Task: estimate the PBEsol on rescaled r2SCAN geometries result for a freestanding 1.05 nm (110) film of rhodium aluminide (space group #221) (slab of 5 atomic layers, ordered H adlayer (8 atoms/nm²) on the top surface, 300 K, transport along [1-10]) (remark: not checked against measurements).
Answer: ballistic conductance per width 5.21 G₀/nm, ballistic conductance per cross-sectional area 0.384 ×10¹⁵ S/m², ratio to the bulk's ballistic conductance per area 0.908, ratio to the bulk's conductivity (at the same constant relaxation time) 0.743 and ratio to the clean film's ballistic conductance (along the same crystal direction) 0.988

Task: estimate the scalar-relativistic r2SCAN result for an isolated neutral V–Ta atom pair (spin-polarized (unrestricted), lowest state found).
Answer: net number of unpaired spins (0.7 Å apart) 0.00, net number of unpaired spins (0.8 Å apart) 0.00, net number of unpaired spins (0.9 Å apart) 0.00, net number of unpaired spins (1 Å apart) 0.00, net number of unpaired spins (1.1 Å apart) 0.00 and net number of unpaired spins (1.2 Å apart) 0.00